| Formula | Space group | Case | Functional | Remark | Result |
|---|---|---|---|---|---|
| bare Co(0001) | - | reaction [C2H5O]* + MoO2Cl2 → Cl* + [C2H5O]MoO2Cl* at a full inhibitor layer of ethanol (bound by EtOH → C2H5O* + ½ H2; 5.4 per nm²), less one molecule per cell,, 1.47 nm² cell | rev-vdW-DF2//r2SCAN+rVV10 | not checked against measurements; the reference layer relaxed to a lower form | reaction energy with the products still adsorbed, referenced to the separated reactants -2.42 eV; E(separated products) − E(separated reactants) -0.62 eV |
| NH2 adsorbate on molybdenum (110) with ethylbenzene preadsorbed at an areal density of 1.1 nm⁻² | - | 1.75 nm² cell, PhEt: ethylbenzene | rev-vdW-DF2 | - | shortest adsorbate-to-substrate N–Mo bond distance 2.17 Å; internal N-H bond length of the adsorbate 1.02 Å |
| non-crystalline In–Ga–Zn oxide with [In]:[Ga]:[Zn] = 3:1:2 | - | O atom (of those within 4 Å) whose 1s level changes most at an O vacancy holding one H (charge -1; with two electrons trapped on metals) | HSE06 ΔSCF on r2SCAN geometries | not checked against measurements; a learned potential made the glass; most sites may ionize in a larger cell; some sites include a lasting rearrangement of the glass; most sites are probably less stable than at charge +1 | O 1s ΔBE spread (1σ over 10 sites) 0.48 eV |
| α-aluminum oxide | - | Cl_O–V_Al center, charge +1, spin 1/2, about C1 symmetry | r2SCAN on HSE06 geometries | the ground state is unsure | net unpaired spin on all aluminum atoms combined 0.00 electrons; net unpaired spin on all chlorine atoms combined 0.18 electrons; net unpaired spin on all oxygen atoms combined 0.82 electrons |
| gas-phase reaction cyclo[C(CH3)CH2CH2CHCHCH] → cyclo[C(CH3)CHCH2CHCHCH] + H | - | - | r2SCAN-D4//PBE0-D3(BJ) | not checked against measurements | ΔH_r(T = 298 K) 290.9 kJ/mol |
| MoO2Cl2/a-HfO2 (6.7 F nm⁻²) | - | coverage 0.84 per nm², intact | rev-vdW-DF2//r2SCAN+rVV10 | not checked against measurements; one small patch, and a learned potential made the glass; the surface is metastable, as it has a lower form; at best metastable, as a reacted form is lower in r2SCAN+rVV10 | binding energy to the surface (negative if bound) -1.12 eV |
| amorphous In-Zn oxide (In:Zn = 1:5) | - | Zn atom (neighbours O at 1.92, 2.00 and 2.06 Å; H at 1.63 Å; nearest metal Zn at 2.58 Å; 1.63 Å from the defect) at an O vacancy holding one H (charge +1; as H on metal; the missing O was bonded to 4 Zn; nearest metals Zn at 1.9 Å, Zn at 2.0 Å, Zn at 2.0 Å, Zn at 2.8 Å and Zn at 3.1 Å) | r2SCAN ΔSCF | not checked against measurements; a learned potential made the glass; without the cell's charged background, about 0.2 eV higher per unit of positive charge | Zn 2p binding energy relative to the average for zinc in the defect-free film 0.51 eV |
| gaseous AsH2(OtBu) | - | name: (tert-butoxy)arsine | r2SCAN-D4//ωB97X-D3(BJ) | not checked against measurements; the ion is at best metastable | ionization energy (adiabatic) 8.50 eV; electron affinity E(optimized neutral) − E(optimized anion) -0.03 eV; VDE (anion) 1.24 eV |
| partially I-substituted Si(111):H (one H per top Si atom, 2.6 H nm⁻² exchanged for I) | - | reaction H(surface) + HI(g) → I(surface) + H2(g), 1.15 nm² cell | rev-vdW-DF2//r2SCAN+rVV10 | r2SCAN+rVV10 missed its lab check on metals | coverage-averaged reaction energy, 0 → this coverage -1.00 eV; mean reaction energy between 0.9 nm⁻² and this coverage -1.00 eV |
| α-quartz silicon dioxide | - | C_O–Cu_i center, charge -1, C1 symmetry, atom: the defect's C, with 3 Si as neighbours | HSE06 at r2SCAN's lattice | - | Einstein frequency along the stiffest axis (all other atoms fixed) 1057 1/cm |
| gas-phase dissociation GaH3(CO)⁺ → GaH3⁺ (as loosely held pieces) + CO | - | - | ωB97M-V//ωB97X-D3(BJ) | not checked against measurements | D(0 K) 0.69 eV |
| hexagonal lanthana | No. 164 | H_i, charge 0, spin 1/2, about D3d symmetry, nucleus: La with 7 O at 2.35 to 2.75 Å, 4.81 Å from the atom with the most spin, mean of 6 alike | r2SCAN on HSE06 geometries | this charge is never the stable one; the isotropic part lacks core polarization | isotropic HFCC for lanthanum-139 25.5 MHz; axial component T of the ¹³⁹La A-tensor (A∥ = a_iso + 2T) 3.77 MHz |
| non-crystalline In–Ga–Zn oxide with [In]:[Ga]:[Zn] = 2:2:1 | - | Ga atom (bonded to 4 O; 3.33 Å from the defect) at interstitial H (charge -1; as H on metal; nearest metals In at 1.8 Å, Ga at 2.7 Å, In at 2.9 Å, Ga at 3.3 Å and Ga at 3.7 Å) | HSE06 on r2SCAN geometries | such values missed their lab check; a learned potential made the glass; usually not the lowest form at this charge; includes a lasting rearrangement of the glass | nuclear quadrupole coupling constant C_Q of ⁷¹Ga 14.0 MHz |
| the gas-phase dissociative electron attachment e⁻ + CFI3 → CI3⁻ + F | - | - | B2GP-PLYP-D3(BJ)//ωB97X-D3(BJ) | not checked against measurements | thermodynamic energy threshold E_thr at 0 K 1.74 eV |
| reaction [Zn(H2PO4)(H2O)5]⁺ + H2PO4⁻ ⇌ [Zn(H2PO4)2(H2O)3] + 2 H2O in aqueous solution | - | ligand, in any protonation state: phosphate | ωB97M-V/SMD//B3LYP-D4 with 12 explicit outer waters | this method missed its lab check; the method's mean absolute error on like measurements is 1.8 log units | log10 of the complex formation constant at 25 °C 0.1; standard Gibbs free energy change for the reaction at 25 °C -0.3 kJ/mol |
| titanium | No. 194 | H_i migration, no tunneling, in the fastest direction, nearly isotropic, under 1 bar of H2, as if the solution stayed dilute and no compound formed | r2SCAN + harmonic transition-state theory | this method missed its lab check on activation energies; beyond the dilute limit, so only a formal value | log10 permeability in atoms/(m·s) at 100 °C 18.6; log10 permeability in atoms/(m·s) at 400 °C 18.9; log10 permeability in atoms/(m·s) at 800 °C 19.1 |